Calculated properties

Compound  Symmetry  System  Functional  Remark  Result
δ-Ni2Al3  P-3m1, #164  -  PET-OMat-S (machine-learned potential)  -  maximum zone-centre phonon frequency ω_max of the modelled cell 376.6 cm⁻¹
cubic MnRu2Bi  Fm-3m, #225  -  HSE  -  C44 103.4 GPa; largest atomic spin magnetic moment 4.242 Bohr magnetons; isotropic Poisson ratio (VRH) 0.277; longitudinal sound velocity vl (polycrystalline) 5.081 km/s; S-wave velocity of the polycrystalline material 2.824 km/s; Debye temperature from elastic constants 373.1 K
NaYS2  I41/amd  -  r²SCAN  -  crystal density 3.291 g/cm3; nearest-neighbor distance averaged over all atoms 2.736 Å; lattice parameter a 5.545 Å; cell parameter along the c axis 11.55 Å; Na-site bond length averaged over the 6 nearest neighbours 2.870 Å
orthorhombic MnFeAl  Fmm2, #42  -  rev-vdW-DF2  -  net magnetic moment μ 0.07 μB per atom
hexagonal ScPt2Al3  P6/mmm, #191  at the lattice parameters of YPt2Al3  LDA  -  density of states within about 0.2 eV of the Fermi energy 0.454 states/eV per atom
tetragonal Ti2Au  I4/mmm, #139  -  GGA-PBEsol  -  C13 141.0 GPa; C33 176.7 GPa; C44 98.51 GPa; Drude plasma energy ħω_p averaged over directions 3.798 eV; bare in-plane plasma frequency ωp,ab 3.721 eV; unscreened plasma frequency along c 3.947 eV
monoclinic Ge4Sn2S4TeSe  Cm, #8  (001)-plane biaxial strain: -1.5%  GGA-PBEsol  -  volume 21.8 Å³ per atom
tetragonal CsRbMg2P2  P4mm, #99  -  r²SCAN  -  heat of formation -0.78 eV per atom
MgRuIrGa  F-43m  -  HSE  -  C44 111.1 GPa; isotropic Poisson ratio (VRH) 0.284; longitudinal sound velocity vl (polycrystalline) 5.319 km/s; S-wave velocity of the polycrystalline material 2.922 km/s; Debye temperature from elastic constants 402.6 K
rhombohedral RbInO2  R3m, #160  at the lattice parameters of KInO2  HSEsol  -  calculated direct gap Eg,dir 4.306 eV
tetragonal Sn3PbS8  P422, #89  -  HSE  -  calculated E_gap 0.00 eV
monoclinic LaBi2Sb  C2/m, #12  -  GGA-PBEsol  -  volume 29.1 Å³ per atom
rhombohedral SrBi2SnO6  R3, #146  -  TASK  -  calculated E_gap 4.11 eV
tetragonal Sr2AuCoSi2  P-4m2, #115  -  GGA-PBEsol  not the ground state  density of states within about 0.2 eV of the Fermi energy 0.590 states/eV per atom; spin polarization ratio near the Fermi energy -3.33 %; G_Hill 23.71 GPa; modulus of elasticity (Hill average) 55.26 GPa; C11 94.42 GPa; C12 12.20 GPa
β-tin  -  (110)-plane biaxial strain: -2%  HSE  -  density of states within about 0.2 eV of the Fermi energy 0.412 states/eV per atom; Fermi velocity averaged over the Fermi surface 14.45 10⁵ m/s; total energy per atom referenced to zero strain 7.115 meV/atom; mean in-plane stress σ∥ (positive = tensile) -2.221 GPa
ScGa4AlP6  P3m1  -  HISS  doubtful: the cell is unstable against strain in DFT  C44 0.43 GPa; isotropic Poisson ratio (VRH) 0.408
tetragonal AcCuOTe  P4/nmm, #129  -  r2SCAN+D3(BJ)-ATM  -  volume 21.5 Å³ per atom
monoclinic Y3In3Bi2O14  C2, #5  -  BLYP  doubtful: it includes the strain energy of another functional's geometry  heat of formation -2.02 eV per atom
InGaBP3  P63mc  -  GGA-PBEsol  without LO-TO splitting  highest phonon wavenumber at q = 0 (without LO–TO splitting) 679 cm⁻¹
trigonal Ge3Si  P3m1, #156  (0001)-plane biaxial strain: -2%  r²SCAN  -  perpendicular strain ε⊥ along the (0001) normal 0.537 %
trigonal NaLiZrF6  P312, #149  -  PET-MAD-S 1.6 (machine-learned potential)  -  volume 13.2 Å³ per atom
Zn2As3Br  C2/c  -  HSE  -  calculated direct gap Eg,dir 2.355 eV
trigonal Pt2Ag  P-3m1, #164  -  HSE  -  calculated E_gap 0.00 eV
tetragonal MnFe2ZnN  P4/mmm, #123  -  PET-OMat-S (machine-learned potential)  -  heat of formation -0.19 eV per atom